Calculations on the initial uptake of trichloro(cyclopentadienyl)hafnium after the inhibitor acetylacetone (enol) (100 Pa; a full layer wherever it stays) on clean (111) surface of copper in comparison with amorphous SiO2 bearing 4.1 OH per square nanometer (10 Pa precursor partial pressure) with transition-state theory on optB88-vdW//r2SCAN+rVV10 (no better than guessing on published processes) (remark: r2SCAN+rVV10 missed its lab check on sticking probabilities; first steps on ideal surfaces, not a film's selectivity; one patch of a glass that a learned potential made; the limits are for a further step that takes 1 s or no time; the slab has a lower form; this approach missed its lab check on selectivity; uptake on Cu(111) is rough; uptake on SiO2 may be too low) yield a lower limit of log_10[R_uptake(Cu(111))/R_uptake(SiO2)] at 150 °C of -8.7, a lower limit of log_10[R_uptake(Cu(111))/R_uptake(SiO2)] at 250 °C of -9.6, a lower limit of log_10[R_uptake(Cu(111))/R_uptake(SiO2)] at 350 °C of -9.9, an upper limit of the common logarithm of the uptake rate on Cu(111) divided by that on SiO2, 150 °C of 0.1, an upper limit of the common logarithm of the uptake rate on Cu(111) divided by that on SiO2, 250 °C of 0.7 and an upper limit of the common logarithm of the uptake rate on Cu(111) divided by that on SiO2, 350 °C of 1.0.